First-principles data

## ferroelectric lithium niobate (R3c), point defect Re_Nb
HSE results
zero-phonon transition energy for hole capture by the q = +1 defect: 3.00 eV
reorganization energy for hole capture by the q = +1 defect: 1.08 eV
mean phonon energy of the q → q + 1 hole-capture transition with q = +1: 88 meV
lower limit on the Huang–Rhys factor for hole capture by a center of charge +1: 12.2
classical barrier for nonradiative hole capture in charge state +1: 0.86 eV
luminescence peak if a centre of charge +1 captures a hole radiatively: 1.92 eV

## fcc Rh Σ3(111)[1-10] symmetric tilt GB (coherent twin) with Ag solute, 1.33 solutes per nm² of boundary
RPBE results
remark: the same calculation in r2SCAN missed its lab check
ΔE_seg of the lowest-energy segregation site vs. the most stable bulk Rh site (negative = favourable): -0.08 eV

## h-BN (P63/mmc), C on B's site next to C on N's site, at the measured lattice, charge +1, spin 1/2, about C2v symmetry, nucleus: B with 3 N at 1.43 to 1.51 Å, 2.85 Å from the atom with the most spin, mean of 2 alike
HSE results
remark: in a test radical the isotropic part was over 25% off the all-electron value
boron-11 hyperfine tensor eigenvalue closest to zero: -2.39 MHz
middle ¹¹B hyperfine tensor eigenvalue (ordered by magnitude): -3.00 MHz
boron-11 HFC principal value (largest in magnitude): -3.76 MHz
part of the ¹¹B hyperfine constant a_iso due to core-electron spin polarization: -0.46 MHz

## amorphous oxide with a metal composition of In:Ga:Zn = 1:4:1, O atom (bonded to 1 In and 2 Ga; 2.95 Å from the defect) at an O vacancy (charge +2; the missing O was bonded to 3 Ga; nearest metals Ga at 2.4 Å, Ga at 2.7 Å, Ga at 2.9 Å, Ga at 3.3 Å and Ga at 3.5 Å)
r²SCAN results
remark: such values missed their lab check; a learned potential made the glass
C_Q(¹⁷O): 5.21 MHz
asymmetry η_Q of the quadrupole coupling tensor: 0.60

## hydrogen-terminated Si-face 4H-SiC(0001) surface (one H on each surface Si), band of the symmetric Hf-N stretch of N bonded to two C and Hf (mixed with the rock of CH3 bonded to N; symmetric N-C stretch of CH3 bonded to N; one mode per cell) at the reacting site after the step Si-H* + Hf(NMe2)4 → Si-Hf(NMe2)3* + HNMe2, 1.0 nm² per periodic cell
r2SCAN+rVV10 results
remark: the product may have lower forms
average length of the stretching bonds: 2.020 Å
Cartesian IFC between the bonded atoms in the bond direction: 18.8 eV/Å²
contribution of the assigned motion to the band: 38 %

## a shorted capacitor of monoclinic (P21/c) Hf0.5Zr0.5O2 (001) between Rh(110) electrodes, 8 cation planes thick, ordered alloy, clamped to the polar phase's lattice, twofold axis a along the polar phase's long axis, fcc Rh strained to fit the film, abrupt single-domain model
TASK on r2SCAN+rVV10 geometries results
remark: the same calculation in HSE06 missed its lab check
(φ_n,top + φ_n,bottom)/2: 1.85 eV
E_F − E_VBM (mean of both interfaces): 3.29 eV

## amorphous HfO2 on amorphous InGaZnO4, O vacancy with added F (charge +1; 0.9 Å into the amorphous InGaZnO4 from the interface; nearest its centre are F at 0.0 Å, In at 2.1 Å and Zn at 2.1 Å) in a stack
PBEsol on HSE06 geometries results
remark: atoms' shifts narrowly missed their lab check; one small model of the interface; includes a wider rearrangement of the stack
defect-induced O 1s BE shift without final-state effects (one atom 2.9 Å from the defect center, 2nd highest signed value of the 3 site types there): 0.22 eV
initial-state contribution to the defect-induced O 1s binding-energy shift ΔE_B of an individual atom 2.9 Å from the defect center (algebraically largest of 3 distinct shifts at that distance): 0.72 eV
defect-induced initial-state O 1s binding-energy shift for one atom 3.3 Å from the defect center (lower-valued of 2 site types at that distance): -0.25 eV
defect-induced O 1s XPS binding energy shift in the initial-state approximation for the one atom of the higher-valued of 2 types located 3.3 Å from the center of the defect: -0.10 eV
initial-state contribution to the defect-induced In 3d binding-energy shift of an atom 3.3 Å from the defect's center: -0.33 eV
initial-state contribution to the defect-induced Zn 2p binding-energy shift of an atom 3.4 Å from the defect's center: -0.09 eV

## the reaction cyclo[C(CH3)(SiI)CHCHCHCH]* → cyclo[C(CH3)(Si)CHCHCHCH]* + I* on Sc/Si-terminated ScSi(010) (axes c < a < b)
optB88-vdW//rev-vdW-DF2 results
remark: not checked against measurements
reaction energy relative to isolated adsorbed species, without coadsorbate interactions: -2.54 eV

## pre-reactive complex for the protonolysis reaction AlCl2F + HF → AlClF2 + HCl in the gas phase, S = 0
r2SCAN-D4//ωB97X-D3(BJ) results
remark: not checked against measurements
298 K enthalpy referenced to the isolated reactants: -64.1 kJ/mol

## Al/Ru(0001) (single adatom, 1.5% biaxial compression)
transition-state theory on PBEsol with r2SCAN+rVV10's prefactor results
remark: not checked against measurements
adatom hop rate per path along the easy diffusion direction at 25 °C: 9.3e+09 s⁻¹
adatom hop rate per path along the easy diffusion direction at 100 °C: 3.1e+10 s⁻¹
adatom hop rate per path along the easy diffusion direction at 250 °C: 1.2e+11 s⁻¹

## free film of α (corundum, R-3c) Ga2O3, Δμ(H2O) of -1.5 eV w.r.t. an isolated water molecule at 0 K, bulk and surface contributions only
LDA on r2SCAN+rVV10 geometries results
remark: the same calculation in r2SCAN+rVV10 missed its lab check; probably wrong, as the bulk phases come out in the wrong order
thickness above which it is more stable than the β (C2/m) phase (at that phase's density): 28 nm

## baddeleyite (zirconia), point defect In_Zr, charge +1, spin 1, about C1 symmetry, nucleus: O with 2 Zr at 2.08 to 2.13 Å and 1 O at 2.32 Å, 2.98 Å from the atom with the most spin
DD-PBE0 on HSE06 geometries results
remark: a lower, rearranged state exists
¹⁷O isotropic hyperfine coupling constant: -21.5 MHz
anisotropic ¹⁷O hyperfine coupling constant b (A∥ = a + 2b): -48.6 MHz
electric quadrupole interaction constant eQV_zz/h of O-17: -11.4 MHz
site spin magnetisation (Voronoi-cell integration): 0.630 electrons

## amorphous oxide with a metal composition of In:Ga:Zn = 2:1:2, H atom (of a hydroxyl; nearest O at 0.981 and 2.99 Å; its O has In at 2.16 Å (which has 5 O), In at 2.22 Å (5 O), Zn at 2.33 Å (5 O); H at 1.68 Å) at two interstitial H from a split H2 (charge 0; as one H on metal and a hydroxyl; the metals nearest to either H are Zn at 1.6 Å, In at 2.7 Å, In at 2.8 Å, Zn at 2.8 Å and In at 3.1 Å)
r²SCAN results
remark: such values missed their lab check, which had only other elements; a learned potential made the glass
²H QCC (C_Q): 0.255 MHz
asymmetry η_Q of the quadrupole coupling tensor: 0.04

## non-crystalline In-Zn oxide of metal composition In:Zn = 1:2, Zn atom (bonded to 5 O; 3.95 Å from the defect) at an O vacancy (charge 0; the missing O was bonded to 3 Zn; nearest metals Zn at 1.5 Å, Zn at 1.7 Å, Zn at 1.7 Å, Zn at 2.9 Å and Zn at 3.2 Å)
r²SCAN results
remark: such values missed their lab check; a learned potential made the glass; the sign means little, as η is near 1
C_Q(⁶⁷Zn): 12.1 MHz
asymmetry η_Q of the quadrupole coupling tensor: 0.94

## single Ta adatom on 3% biaxially tensile-strained Cu(100)
transition-state theory on RPBE with r2SCAN+rVV10's prefactor results
remark: not checked against measurements; the adatom is metastable, as it's lower once it enters or rearranges the surface; functionals disagree on its spin; the prefactor is assumed, and may be tenfold off
rate per path of the adatom exchange mechanism with a surface-layer atom at 25 °C: 1e+10 s⁻¹
rate per path of the adatom exchange mechanism with a surface-layer atom at 100 °C: 3e+10 s⁻¹
rate per path of the adatom exchange mechanism with a surface-layer atom at 250 °C: 1.1e+11 s⁻¹

## hydroxylated rutile SnO2(110) with 4.7 on-top OH and 4.7 bridging OH per square nanometre, reaction O-H* + SnBr4 → O-SnBr3* + HBr (first ligand exchange), in-plane supercell area 1.29 nm²
transition-state theory on HSE06-D3(BJ)//r2SCAN+rVV10 results
remark: r2SCAN+rVV10 missed its lab check on barriers; a lower path may exist; sensitive to the slab's thickness
log10 k_ads→TS (k in s⁻¹) at 300 °C: 3.1
log10 k_ads→TS (k in s⁻¹) at 400 °C: 4.6

## Ge interstitial in a-Ru70Ta30, largest-void insertion with ionic relaxation, mean of the per-site values
PBEsol on r2SCAN geometries results
remark: not checked against measurements; a learned potential made the glass
dissolution energy relative to bulk Ge: -0.69 eV

## alpha-Al2O3 (R-3c), Hf on Al's site next to Hf on Al's site, charge 0, spin 1, about Ci symmetry, nucleus: Hf with 6 O at 2.05 to 2.17 Å, part of the defect and with the most spin, mean of 2 alike
HSE results
remark: hardly checked against measurements for such a metal; the ground state is unsure; the orbital term is left out, and may be large; the isotropic part lacks core polarization
isotropic component of the ¹⁷⁷Hf hyperfine tensor: 15.1 MHz
dipolar ¹⁷⁷Hf hyperfine coupling constant T (A∥ = a_iso + 2T): 7.94 MHz

## polar orthorhombic (Pca21) ZrO2 with La on 6.25% of the cation sites and compensating vacancies on 1.56% of the O sites, (111) film, ε_xx = ε_yy = +2%, single SQS cell (Zr30La2O63)
r2SCAN+rVV10 results
average polar anion displacement relative to the fluorite structure: 0.248 Å

## Ge4Se3S (P-1), point defect Rh_Ge, ordered alloy, Wyckoff position 2i with 1 S and 2 Se neighbors at an average distance of 2.53 Å
G0W0@r2SCAN + r2SCAN+rVV10 relaxation energies results
remark: less sure for a partly filled d or f shell; a lower state may be missing; a charge may not be stable; not converged with the cell's size; not checked against measurements
(−1/−2) defect level above the top of the valence band: 1.16 eV

## the gas-phase dissociation MnCp(CO)(PF3) → Mn(CO)(PF3) + Cp
r2SCAN-D4//ωB97X-D3(BJ) results
remark: not checked against measurements; a ground state's spin is unsure
ΔE_diss(0 K): 3.77 eV

## a bilayer of GaSe-type In2SSe (S-In-In-Se from the bottom) on GaSe-type In2SSe (Se-In-In-S from the bottom) in AbbA AbbA stacking, sites lettered from the bottom, anions in capitals
rev-vdW-DF2 results
remark: not checked against measurements; sensitive to the choice of valence shells
stacking energy relative to AbbA BccB: 96.57 meV per unit cell
interlayer gap Δz between the interfacial atomic planes: 3.702 Å

## niobium carbide (NbC) (Fm-3m), O hopping between interstitial positions, in its equilibrium configuration O kicks out a host C atom and occupies its site
r²SCAN results
remark: not checked against measurements; reaching this path from the most stable site may cost more
migration energy for three-dimensional diffusion excluding zero-point energy: 1.39 eV
3D migration energy barrier E_m with zero-point correction: 1.40 eV

## AlSb (F-43m) with Cd on 3.12% of the Al sites (5.4×10²⁰ cm⁻³), periodic array of neutral dopants, at the undoped r2SCAN+rVV10 lattice, no spin-orbit coupling
r²SCAN results
remark: not checked against measurements
ΔE_VBM (doped minus undoped, host cores aligned): 0.106 eV
VBM spectral weight: 91 %
Cd share of the VB edge: 2.5 %
shift of the conduction band minimum on doping, referenced to the host atomic cores: 0.047 eV
CBM spectral weight: 98 %
Cd character of the CBM: 0.8 %

## freestanding (-111)-oriented monoclinic ZrO2 (P21/c) thin film with a thickness of 6 cation layers, 2 H2O adsorbed per face, 2 Gd for Zr and 1 O vacancy per 44 Å² cell, dopants in the middle layers
r2SCAN+rVV10 results
remark: not checked against measurements
ECN_av(Gd): 6.55
average Gd bond length: 2.296 Å
mean Bader charge q_B of gadolinium: 2.12 e
minimum Gd–Gd separation: 3.60 Å
minimum distance r_min from Gd to the O vacancy site: 1.92 Å
mean Δ(bond vector) far from dopants: 0.05 Å

## amorphous In-Ga-Zn oxide (In:Ga:Zn = 3:1:1), O atom (bonded to 1 In, 1 Ga and 1 Zn; 2.76 Å from the defect) at an O vacancy with one H 2.9 Å away (charge -1; as H on metal; the missing O was bonded to 2 In, 1 Ga and 1 Zn; the metals nearest to the vacant site are In at 1.4 Å, Ga at 1.7 Å, In at 2.5 Å, Zn at 2.5 Å and In at 3.6 Å)
LAK on r2SCAN geometries results
remark: such values missed their lab check; a learned potential made the glass; metals trap two of the electrons, and in HSE06 such forms are almost never as stable as charge +1
C_Q(¹⁷O): 3.96 MHz

## a 3-atom Re cluster on bare NiSi(010), in the setting Pnma, whose b is the shortest axis, lowest form found, including any reaction with the surface
r2SCAN+rVV10 results
remark: may include a change of the surface itself; it reacts with the surface, and a lower structure may well be missing; the thin slab distorts; the surface is metastable, as it has a lower form
shortest Re-Re bond length in the cluster: 2.47 Å
shortest bond length to surface Si: 2.31 Å
q_B(cluster): -1.15 e
Hirshfeld net spin population N↑ − N↓ of the cluster: 0.0 μB
adhesion energy relative to the free cluster frozen in its supported geometry (positive = bound): 18.15 eV

## cubic boron phosphide, point defect Co_i, q = +1, 2 unpaired spins
r²SCAN results
shortest Co–B distance around Co (×4): 2.05 Å
longitudinal force constant Φ_L(Co–B) for the 4 B atoms nearest to Co: 5.7 eV/Å²
shortest Co–P distance around Co (×6): 2.35 Å
longitudinal force constant Φ_L(Co–P) for the 6 P atoms nearest to Co: 4.6 eV/Å²

## amorphous In-Ga-Zn oxide (In:Ga:Zn = 2:3:1), O atom (neighbours Zn at 1.90 Å (which has 4 O), Ga at 2.06 Å (5 O), In at 2.15 Å (6 O), In at 2.33 Å (6 O)), defect-free, quenched sample 6, rearranged to a lower form, 1 eV broadening, energy scale calibrated to ZnO's measured peak
LAK with a full core hole on r2SCAN geometries results
remark: not checked against measurements; a learned potential made the glass
maximum cross-section σ_max of the 1st of 3 O K-edge absorption peaks: 1.18 Mb
O K-edge absorption cross section at the 2nd of 3 peaks: 0.74 Mb
photoabsorption cross-section σ at the 3rd of 3 O K-edge peaks: 0.37 Mb

## hydrogenated amorphous Si network (H12Si108) in which 10% of the atoms are H, reaction Si-H + NH3 → Si-NH2 + H2 of one molecule with one Si-H bond, one bond (d = 1.51 Å) picked for its low-lying product, attacked Si with 1 H and 3 Si neighbours, leaving H with 1 Si neighbours
r2SCAN on r2SCAN+rVV10 geometries results
remark: barely checked against measurements; a learned potential made the glass; probably about 0.2 eV too low, to judge by coupled cluster on molecules; the highest of 2 saddles
transition-state energy above the molecule's lowest state beside the bond: 0.82 eV

## cubic yttrium oxide, V_Y–V_O center, charge -2, spin 1/2, on the Y site with 6 O at a mean 2.28 Å, about C1 symmetry, nucleus: Y with 5 O at 2.11 to 2.34 Å, 3.7 Å from the atom with the most spin
PBEsol on HSE06 geometries results
site spin magnetisation (Voronoi-cell integration): 0.132 electrons

## Hf on Si's site near the interface of Hf0.5Zr0.5O2/SiO2 on Si(001), 0.8 Å into the amorphous SiO2 from interface 2, the first interface of SiO2 with Hf0.5Zr0.5O2, at a site bonded to 4 O, Fermi level at the VBM of Si, against hcp Hf and Si
r²SCAN results
remark: one site in one model; not converged with the cell's size; not checked against measurements
defect formation energy in charge state 0: -2.44 eV